Q: What does HSE06+D3(BJ) give for Mg2AlGaTe2Se3 [C2/m, #12] (remark: doubtful: it includes the strain energy of another functional's geometry)?
A: The energy of mixing ΔE_mix (reference states: Mg2Ga2Te2Se3 and Mg2Al2Te2Se3, both in space group P-3m1) is 0.221 meV per atom.